Simulation summary

Compound; Case; Functional; Remark; Result
amorphous InGaZnO4 (a-InGaZnO4); "O atom (of a hydroxyl; neighbours Ga at 1.89 Å (which has 4 O), Ga at 1.89 Å (4 O); H at 1.005 Å; 1.0 Å from the defect) at interstitial H (charge +1; as a hydroxyl; nearest metals Ga at 2.4 Å, Zn at 2.6 Å, Ga at 2.6 Å, Ga at 3.1 Å and Zn at 3.1 Å), convolved with a 1 eV broadening function, energies calibrated on the observed peak of ZnO"; r2SCAN with a full core hole; "not checked against measurements; a learned potential made the glass"; "cross section at the 1st of 2 maxima in the O K-edge NEXAFS spectrum 1.24 Mb; O K-edge XAS peak cross-section (peak 2 of 2) 1.45 Mb"
amorphous In-Ga-Zn oxide (In:Ga:Zn = 1:3:6); "O atom (of a hydroxyl; neighbours Zn at 1.94 Å (which has 4 O), Zn at 2.03 Å (5 O), Zn at 2.07 Å (4 O); H at 1.020 Å; 1.02 Å from the defect) at interstitial H (charge +1; as a hydroxyl; nearest metals Zn at 2.2 Å, Zn at 2.4 Å, Zn at 2.4 Å, Ga at 2.6 Å and Zn at 2.8 Å), 1 eV broadening, energy scale calibrated to ZnO's measured peak"; LAK with a full core hole on r2SCAN geometries; "not checked against measurements; a learned potential made the glass; includes a lasting rearrangement of the glass"; peak photoabsorption cross section in the single-peaked O K-edge spectrum 1.33 Mb
amorphous phase of In-Ga-Zn-O with 2:1:1 cation stoichiometry; "O atom (of a hydroxyl; neighbours In at 2.16 Å (which has 5 O), In at 2.22 Å (6 O); H at 0.980 Å; 0.98 Å from the defect) at interstitial H (charge +1; as a hydroxyl; nearest metals Zn at 2.5 Å, In at 2.6 Å, In at 2.7 Å, In at 2.9 Å and In at 3.2 Å), convolved with a 1 eV broadening function, energies calibrated on the observed peak of ZnO"; LAK with a full core hole on r2SCAN geometries; "not checked against measurements; a learned potential made the glass"; "cross section at the 1st of 3 maxima in the O K-edge NEXAFS spectrum 1.38 Mb; O K-edge XAS peak cross-section (peak 2 of 3) 0.64 Mb; O K-edge XANES intensity at the top of peak 3 of 3 (as a cross section) 0.37 Mb"
amorphous Ga2O3 (a-Ga2O3); "O atom (neighbours Ga at 1.84 Å (which has 4 O), Ga at 1.90 Å (5 O), Ga at 1.91 Å (3 O); 3.06 Å from the defect) at an O vacancy (charge 0; the missing O was bonded to 3 Ga; nearest metals Ga at 1.5 Å, Ga at 1.7 Å, Ga at 2.2 Å, Ga at 3.3 Å and Ga at 3.5 Å), convolved with a 1 eV broadening function, energies calibrated on the observed peak of ZnO"; LAK with a full core hole on r2SCAN geometries; "not checked against measurements; a learned potential made the glass"; "cross section at the 1st of 4 maxima in the O K-edge NEXAFS spectrum 0.92 Mb; O K-edge XAS peak cross-section (peak 2 of 4) 0.97 Mb; O K-edge XANES intensity at the top of peak 3 of 4 (as a cross section) 0.48 Mb; O K-edge NEXAFS peak height (absolute cross section, 4th of 4 peaks) 0.32 Mb"
amorphous In-Zn mixed oxide with a molar In-to-Zn ratio of 1:1; "O atom (neighbours In at 2.05 Å (which has 5 O), In at 2.09 Å (5 O), In at 2.18 Å (6 O); 2.54 Å from the defect) at an O vacancy (charge 0; the missing O was bonded to 4 In; nearest metals In at 1.9 Å, In at 2.1 Å, In at 2.2 Å, In at 2.4 Å and Zn at 3.5 Å), convolved with a 1 eV broadening function, energies calibrated on the observed peak of ZnO"; r2SCAN with a full core hole; "not checked against measurements; a learned potential made the glass; it may ionize in a larger cell"; "cross section at the 1st of 2 maxima in the O K-edge NEXAFS spectrum 0.93 Mb; O K-edge XAS peak cross-section (peak 2 of 2) 0.83 Mb"
amorphous In-Ga-Zn oxide (In:Ga:Zn = 4:1:1); "O atom (neighbours In at 2.14 Å (which has 5 O), In at 2.18 Å (5 O), In at 2.22 Å (4 O), In at 2.23 Å (5 O); 2.48 Å from the defect) at an O vacancy (charge 0; the missing O was bonded to 3 In; nearest metals In at 1.5 Å, In at 1.9 Å, In at 2.9 Å, In at 3.5 Å and In at 3.7 Å), 1 eV broadening, energy scale calibrated to ZnO's measured peak"; LAK with a full core hole on r2SCAN geometries; "not checked against measurements; a learned potential made the glass; the structure isn't a minimum in HSE06"; "cross section at the 1st of 2 maxima in the O K-edge NEXAFS spectrum 1.13 Mb; O K-edge XAS peak cross-section (peak 2 of 2) 0.74 Mb"
amorphous phase of In-Ga-Zn-O with 3:1:2 cation stoichiometry; O atom (neighbours Zn at 1.88 Å (which has 4 O), Zn at 1.91 Å (4 O), In at 2.14 Å (6 O)), melt-quench model no. 2, without defects, 1 eV smearing, energy calibration from the experimental ZnO peak position; r2SCAN with half a core hole; "not checked against measurements; a learned potential made the glass"; "cross section at the 1st of 4 maxima in the O K-edge NEXAFS spectrum 1.19 Mb; O K-edge XAS peak cross-section (peak 2 of 4) 0.95 Mb; O K-edge XANES intensity at the top of peak 3 of 4 (as a cross section) 0.75 Mb; O K-edge NEXAFS peak height (absolute cross section, 4th of 4 peaks) 0.49 Mb"
amorphous In-Ga-Zn oxide (In:Ga:Zn = 10:1:1); O atom (neighbours In at 2.05 Å (which has 4 O), In at 2.05 Å (5 O), In at 2.07 Å (5 O)), defect-free, quenched sample 3, 1 eV broadening, energy scale calibrated to ZnO's measured peak; r2SCAN with a full core hole; "not checked against measurements; a learned potential made the glass"; "cross section at the 1st of 3 maxima in the O K-edge NEXAFS spectrum 0.81 Mb; O K-edge XAS peak cross-section (peak 2 of 3) 0.83 Mb; O K-edge XANES intensity at the top of peak 3 of 3 (as a cross section) 0.80 Mb"
amorphous phase of In-Ga-Zn-O with 1:1:2 cation stoichiometry; O atom (neighbours Zn at 1.88 Å (which has 4 O), In at 2.13 Å (5 O), In at 2.26 Å (6 O), In at 2.48 Å (6 O)), melt-quench model no. 2, without defects, 1 eV smearing, energy calibration from the experimental ZnO peak position; r2SCAN with half a core hole; "not checked against measurements; a learned potential made the glass"; "cross section at the 1st of 4 maxima in the O K-edge NEXAFS spectrum 0.94 Mb; O K-edge XAS peak cross-section (peak 2 of 4) 0.87 Mb; O K-edge XANES intensity at the top of peak 3 of 4 (as a cross section) 0.74 Mb; O K-edge NEXAFS peak height (absolute cross section, 4th of 4 peaks) 0.47 Mb"
amorphous In-Ga mixed oxide with a molar In-to-Ga ratio of 3:1; O atom (neighbours Ga at 1.82 Å (which has 4 O), In at 2.08 Å (5 O), In at 2.13 Å (5 O)), melt-quench model no. 3, without defects, 1 eV smearing, energy calibration from the experimental ZnO peak position; r2SCAN with half a core hole; "not checked against measurements; a learned potential made the glass"; "cross section at the 1st of 3 maxima in the O K-edge NEXAFS spectrum 0.82 Mb; O K-edge XAS peak cross-section (peak 2 of 3) 1.03 Mb; O K-edge XANES intensity at the top of peak 3 of 3 (as a cross section) 0.93 Mb"
amorphous phase of In-Ga-Zn-O with 1:1:4 cation stoichiometry; O atom (neighbours Zn at 1.95 Å (which has 5 O), Zn at 2.02 Å (4 O), Zn at 2.05 Å (4 O), In at 2.09 Å (5 O)), melt-quench model no. 3, without defects, 1 eV smearing, energy calibration from the experimental ZnO peak position; r2SCAN with a full core hole; "not checked against measurements; a learned potential made the glass"; "cross section at the 1st of 3 maxima in the O K-edge NEXAFS spectrum 1.16 Mb; O K-edge XAS peak cross-section (peak 2 of 3) 0.55 Mb; O K-edge XANES intensity at the top of peak 3 of 3 (as a cross section) 0.39 Mb"
amorphous phase of In-Ga-Zn-O with 2:2:1 cation stoichiometry; O atom (neighbours In at 2.11 Å (which has 6 O), In at 2.16 Å (6 O), In at 2.27 Å (6 O), In at 2.39 Å (6 O)), melt-quench model no. 3, without defects, 1 eV smearing, energy calibration from the experimental ZnO peak position; LAK with a full core hole on r2SCAN geometries; "not checked against measurements; a learned potential made the glass"; "cross section at the 1st of 3 maxima in the O K-edge NEXAFS spectrum 1.09 Mb; O K-edge XAS peak cross-section (peak 2 of 3) 0.81 Mb; O K-edge XANES intensity at the top of peak 3 of 3 (as a cross section) 0.36 Mb"
amorphous In2O3 (a-In2O3); O atom (neighbours In at 2.07 Å (which has 6 O), In at 2.24 Å (6 O), In at 2.25 Å (6 O), In at 2.28 Å (6 O)), melt-quench model no. 4, without defects, 1 eV smearing, energy calibration from the experimental ZnO peak position; r2SCAN with a full core hole; "not checked against measurements; a learned potential made the glass"; "cross section at the 1st of 3 maxima in the O K-edge NEXAFS spectrum 1.21 Mb; O K-edge XAS peak cross-section (peak 2 of 3) 0.77 Mb; O K-edge XANES intensity at the top of peak 3 of 3 (as a cross section) 0.39 Mb"
amorphous phase of In-Ga-Zn-O with 2:1:2 cation stoichiometry; "O atom (of a hydroxyl; neighbours Ga at 2.04 Å (which has 5 O), Ga at 2.07 Å (5 O), Zn at 2.13 Å (5 O); H at 0.974 Å; 0.97 Å from the defect) at interstitial H (charge +1; as a hydroxyl; nearest metals Ga at 2.3 Å, Zn at 2.4 Å, Ga at 2.5 Å, Ga at 2.9 Å and In at 3.3 Å), convolved with a 1 eV broadening function, energies calibrated on the observed peak of ZnO"; LAK with a full core hole on r2SCAN geometries; "not checked against measurements; a learned potential made the glass; includes a lasting rearrangement of the glass"; "cross section at the 1st of 3 maxima in the O K-edge NEXAFS spectrum 2.11 Mb; O K-edge XAS peak cross-section (peak 2 of 3) 0.74 Mb; O K-edge XANES intensity at the top of peak 3 of 3 (as a cross section) 0.58 Mb"